DFT results

With r2SCAN+U with the gap of HSE06, with independent particles, we obtain for AgCuO<sub>2</sub> (P6<sub>3</sub>/mmc) a film's extinction coefficient k at 365 nm of 2.31 and a film's refractive index n at 365 nm of 2.50.
With r2SCAN with the gap of HSE06, with independent particles, we obtain for Sc3Pt2AuSiSb2 (Imm2) a film's extinction coefficient k at 365 nm of 2.83 and a film's refractive index n at 365 nm of 3.25.
Calculations on B<sub>2</sub>IrLaRu<sub>2</sub> (Cmmm) with r2SCAN, with independent particles yield a film's extinction coefficient k at 365 nm of 2.83 and a film's refractive index n at 365 nm of 3.23.
Calculations on AlCa<sub>3</sub>Sb<sub>3</sub> (Pnma) with r2SCAN with the gap of HSE06, with independent particles yield a film's extinction coefficient k at 365 nm of 2.51 and a film's refractive index n at 365 nm of 3.64.
With r2SCAN, with independent particles, we obtain for Al<sub>5</sub>CrCu<sub>2</sub>Mn<sub>4</sub>Si<sub>6</sub> (R-3m) a film's extinction coefficient k at 365 nm of 2.66 and a film's refractive index n at 365 nm of 3.10.
Calculations on CoHf<sub>2</sub>MgNi<sub>2</sub>Sb<sub>3</sub> (Cm) with r2SCAN with the gap of HSE06, with independent particles yield a film's extinction coefficient k at 365 nm of 2.29 and a film's refractive index n at 365 nm of 3.80.
Calculations on Ge<sub>3</sub>Si<sub>4</sub>Sr (P-3m1) with r2SCAN, with independent particles yield a film's extinction coefficient k at 365 nm of 2.51 and a film's refractive index n at 365 nm of 4.15.
Calculations on InLiSi (F-43m) with r2SCAN+rVV10 with the gap of HSE06, with independent particles yield a film's extinction coefficient k at 365 nm of 2.92 and a film's refractive index n at 365 nm of 4.52.
Calculations on Hf<sub>2</sub>Os<sub>2</sub>PdPtSb<sub>4</sub>Zr<sub>2</sub> (Pmm2) with r2SCAN with the gap of HSE06, with independent particles yield a film's extinction coefficient k at 365 nm of 2.73 and a film's refractive index n at 365 nm of 4.17.
Calculations on AlInY (P6<sub>3</sub>/mmc) with r2SCAN, with independent particles yield a film's extinction coefficient k at 365 nm of 3.03 and a film's refractive index n at 365 nm of 2.56.
With r2SCAN with the gap of HSE06, with independent particles, we obtain for Bi<sub>2</sub>S<sub>2</sub>Se (Pnma) a film's extinction coefficient k at 365 nm of 2.28 and a film's refractive index n at 365 nm of 4.30.
Calculations on AsHfTe (Immm) with r2SCAN, with independent particles yield a film's extinction coefficient k at 365 nm of 2.00 and a film's refractive index n at 365 nm of 3.55.